When ordered PbS0.25Se0.5Te0.25 [R3m] (at 6 GPa) is calculated with r2SCAN meta-GGA, the average volume per atom is 27 A^3/atom.
We ran AM05 on TiNiGe [Pnma] (+1.5% biaxial strain in the (001) plane) and found that its average volume per atom is 14 A^3/atom.
When ordered Sr0.5Ca0.5Mg2ZnSn [Amm2] is calculated with DFT (PBEsol), the average volume per atom is 25 A^3/atom.
We ran DFT-LDA on ordered Ga0.8In0.2Sb [Imm2] and found that its average volume per atom is 29 A^3/atom.
When PdIn2 [I4/mcm] is calculated with DFT (PBEsol), the average volume per atom is 20 A^3/atom.
When ordered Rb0.5Na0.5CaP [P4mm] is calculated with MS1, the average volume per atom is 32 A^3/atom.
When Pt3Te2 [R32] is calculated with HISS, the average volume per atom is 21 A^3/atom.
When TaNb2VC4 [P3m1] is calculated with DFT (PBEsol), the average volume per atom is 12 A^3/atom.
When BaPdGa [P4/nmm] is calculated with vdW-DF-C09, the average volume per atom is 27 A^3/atom.
When ordered Na0.8Li0.2I [Immm] is calculated with r2SCAN meta-GGA, the average volume per atom is 32 A^3/atom.
We ran BEEF-vdW on MoRu3Si4 [R3] and found that its average volume per atom is 14 A^3/atom.
We ran DFT (PBEsol) on ordered Mg0.5Cd0.5S [R3m] and found that its average volume per atom is 24 A^3/atom.